Simulation summary

Formula & System & Theory & Remark & E$_{seg}$^FS of an interstitial solute from bulk Ru, solute kept at its as-cleaved position (negative = bound) [eV] \\
\hline
O at the (11-21)[1-100] symmetric tilt grain boundary in hcp Ru & one solute atom per 0.84 nm² & r²SCAN & not checked against measurements; the host has moments that may be an artifact & -4.22 \\